First-principles data

compound	space group	case	method	remark	result
CrTi₂ZrN₄	P4/mmm	Sn(Zr), substituted fraction x = 1/4	HSE06	doubtful	net magnetic moment of the simulation cell (spin only) 8.39 μB
Ca₂GeSiN₄	I4̄	B(Si), substituted fraction x = 1/4	SOGGA	-	net magnetic moment of the simulation cell (spin only) 0.963 μB; highest spin moment of any atom 0.107 μB
Zr₃TiS₈	-	neutral v(S) (next to 1 Ti and 2 Zr) in a sheet, supercell size: 36 atoms	r²SCAN	doubtful: the run may have ended in a false, metastable or unconverged electronic or spin state	net magnetic moment of the simulation cell (spin only) 2 μB; highest spin moment of any atom 0.575 μB
Ti₅Pt₅Ge₃Si₂	Imm2	neutral Pt(Si), supercell size: 30 atoms	vdW-DF2	doubtful: the moment doesn't fit the electron count, so bands are partly filled on this k-mesh	net magnetic moment of the simulation cell (spin only) 0.953 μB; highest spin moment of any atom 0.175 μB
SrFeO₆I	P312	Cl(I), substituted fraction x = 1/6	r²SCAN	not the ground state	net magnetic moment of the simulation cell (spin only) 30 μB; highest spin moment of any atom 4.049 μB
Rb2LiLuCl6	Fm-3m	Se substituting for Cl, 8.33% Se	mBJ	-	net magnetic moment of the simulation cell (spin only) 1 μB; highest spin moment of any atom 0.609 μB
Ba2NiTe4O10Cl2	P-1	neutral Te vacancy (3-fold site), 38-atom cell	r²SCAN	-	net magnetic moment of the simulation cell (spin only) 2 μB; highest spin moment of any atom 0.881 μB
RaB2PbO6	R-3	neutral H interstitial, 40-atom cell	PBEsol	-	net magnetic moment of the simulation cell (spin only) 1 μB